DFT results

Within r2SCAN with HSE06 band edges, the point defect Nb_{Ti} in CaHfTi2O7 (No. 2) (2i site at (0.13, 0.88, 0.25)) is found to have an emission width at 300 K (hole capture at charge 0) of 0.60 eV. The point defect Er_{Hf} in monoclinic HfO2 was studied in r2SCAN with HSE06 band edges, where its emission width at 300 K (electron capture at charge 0) equals 0.62 eV. The (100) surface of Ta3GeN (Cmcm) (ending in Ta3GeN over Ta3GeN) was studied in r2SCAN meta-GGA, where its tensile surface stress averaged over directions equals 1.4 N/m. The point defect Yb_{W} in WMoS4 (No. 164) was studied in r2SCAN+rVV10 with HSE06 band edges (remark: further charges may be stable), where its zero phonon line (hole capture at charge -2) equals 0.83 eV, its relaxation energy (hole capture at charge -2) equals 0.02 eV, its emission peak if radiative (hole capture at charge -2) equals 0.81 eV and its emission width at 300 K (hole capture at charge -2) equals 0.08 eV.